First-principles data

zinc-blende AlAs, B substitutional on Al | DD-RSH-CAM | only stable charge state 0.00 e
2H-MoSe2 [P63/mmc, hexagonal], S substitutional on Se | r2SCAN+rVV10 with HSE06 band edges | only stable charge state 0.00 e
α-SnO [P4/nmm], Mg on Sn's site | DD-RSH-CAM (remark: this method missed its lab check) | only stable charge state 0.00 e
zinc-blende InAs, Ga substitutional on In | r2SCAN+rVV10 with HSE06 band edges (remark: this method missed its lab check) | only stable charge state 0.00 e
zinc-blende GaSb, P substitutional on Sb | HSE06 | only stable charge state 0.00 e
beta-Ga2O3, La substitutional on Ga, 4i Wyckoff site, 6 O neighbours, mean distance 2.00 Å | r2SCAN with HSE06 band edges | only stable charge state 0.00 e
molybdenite (MoS2) [P63/mmc, hexagonal], W substitutional on Mo | r2SCAN+rVV10 with HSE06 band edges (remark: a further charge may be stable) | only stable charge state 0.00 e
HfSiO4 [I41/amd], interstitial K | HSE06 (remark: a lower state may be missing; the carriers may be the host's own; a further charge may be stable; this method missed its lab check) | only stable charge state 1 e
alpha-GeTe [R3m, rhombohedral], Fe substitutional on Ge | DD-RSH-CAM (remark: this method missed its lab check) | only stable charge state 0.00 e
alpha-GeSe, Mg substitutional on Ge | DD-RSH-CAM | only stable charge state 0.00 e
diamond-cubic Ge [Fd-3m, cubic], substitutional Pb atom | DD-RSH-CAM (remark: this method missed its lab check) | only stable charge state 0.00 e